{"formula": "hydroxylated α-cristobalite SiO2(101) (single silanols, 4.9 OH/nm²)", "case": "band of the umbrella of CH3 bonded to N (mixed with the antisymmetric deformation of CH3 bonded to N; 7 modes per cell) at the reacting site after the step Mg-O-H* + Hf(NMe2)4 → Mg-O-Hf(NMe2)3* + HNMe2 (earlier: MgCp2 binds at O-H and loses Cp as CpH, then H2O replaces the grafted group's Cp with OH, releasing CpH), cell covering 1.6 square nanometres", "xc": "r2SCAN+rVV10", "remark": "not checked against measurements; the product may have lower forms", "integrated IR absorption intensity per cell, polarised along the surface normal [km/mol]": 3.5}
{"formula": "Si(100)-(2×1) with the dangling bond of each dimer atom saturated by H", "case": "band of the C-C stretch of CH2 bonded to C and Si (mixed with the rock of CH3 bonded to C; wag of CH2 bonded to C and Si; the higher in wavenumber of 2 such; one mode per cell) at the reacting site after the step Si-H* + Si(nPr)Cl3 → Si-Si(nPr)Cl2* + HCl, cell covering 1.2 square nanometres", "xc": "DFT (PBEsol)", "remark": "not checked against measurements; the product may have lower forms; rough, from few k-points", "IR intensity per cell summed over both in-plane directions [km/mol]": 32}
{"formula": "(10-10) surface of β-Si3N4 bearing 4.5 NH2 and 4.5 NH per square nanometer", "case": "band of the wag of NH2 bonded to Hf and Si (mixed with the symmetric N-C stretch of CH3 bonded to N; one mode per cell) at the reacting site after the step N-H* + Hf(NMe2)4 → N-Hf(NMe2)3* + HNMe2, cell covering 1.3 square nanometres", "xc": "rev-vdW-DF2", "remark": "not checked against measurements; the product may have lower forms", "integrated IR absorption intensity per cell, polarised along the surface normal [km/mol]": 86}